Simulation summary

1. orthorhombic LiMgLa2Ru2Si4 (C222, No. 21): HSE (remark: doubtful: it includes the strain energy of another functional's geometry) formation energy from the elements -0.6 eV per atom
2. rhombohedral SbAl2B2As5 (R3m, No. 160): r²SCAN formation energy from the elements 0.1 eV per atom
3. triclinic C6H12Cl2HgN4O3 (P-1, No. 2): rVV10 formation energy from the elements -0.5 eV per atom
4. Ge3SSe3Te2 (P3m1): r²SCAN+D3(BJ) formation energy from the elements -0.1 eV per atom
5. tetragonal Nb-Cr-Mo compound NbCr4Mo5 (P4/mmm, No. 123): PET-OMat-S (machine-learned potential) formation energy from the elements 0.1 eV per atom
6. rhombohedral MgCd3SeTe3 (R3m, No. 160): PET-MAD-S 1.6+D3(BJ) (machine-learned potential) formation energy from the elements -0.7 eV per atom
7. W2Si3Ge (Amm2): GGA-PBEsol formation energy from the elements -0.1 eV per atom
8. LaScAg2Cd2As4 (P3m1): PET-OMAD-S (machine-learned potential) formation energy from the elements -0.6 eV per atom